Computed values

## Ge2 S7 Sr7 Te2 (P3m1)
HSE06 results
calculated direct band gap: 1.09 eV

## Be2 F5 Li1 (C2)
r2SCAN+rVV10 results
calculated direct band gap: 8.14 eV

## PbFCl-type calcium hydride bromide
HSE06 results
calculated direct band gap: 5.19 eV

## BiCl (C2/m)
r2SCAN+D4 results
calculated direct band gap: 0.89 eV

## gallium dibromide (Pnna)
HSE06 results
calculated direct band gap: 3.72 eV

## gallium(III) selenide (R3m)
HSE06 results
calculated direct band gap: 1.97 eV
observed: Ga2Se3 (α, sphalerite, F-43m): smallest direct gap 2.1 eV

## MgIn2Te4 (I-4)
HSE06 results
calculated direct band gap: 2.01 eV
calculated band gap including spin-orbit coupling: 1.71 eV

## Ag1 Cs1 Pt1 (P6̄m2)
HSE06 results
calculated direct band gap: 0.79 eV

## antimony oxybromide (Pnma)
r2SCAN+rVV10 results
calculated direct band gap: 2.94 eV

## K2 Ni1 P2 (Cmcm)
HSE06 results
calculated direct band gap: 1.87 eV

## B2 Bi2 O7 Sr1 (P6₃)
HSE06 results
calculated direct band gap: 4.29 eV

## Na3 Nb1 S3 Se1 (R3m)
HSE06 results
calculated direct band gap: 2.58 eV

## Cs2H6TeO6Cl2 (P21/c)
HSE06 results
calculated direct band gap: 5.21 eV

## Ag2 Cl1 N1 O3 (Pnma)
HSE06 results
calculated direct band gap: 3.64 eV

## ordered GaSe₀.₂₅S₀.₇₅ (P3m1)
HSE06 results
calculated direct band gap: 2.47 eV

## jeppeite (potassium hexatitanate) (C2/m)
HSE06 results
calculated direct band gap: 4.61 eV
calculated density: 3.59 g/cc
energy relative to the most stable decomposition products: -17 meV/atom
observed: band gap 3.5 eV (powder), density 3.3 g/cm³ (single crystal, whisker)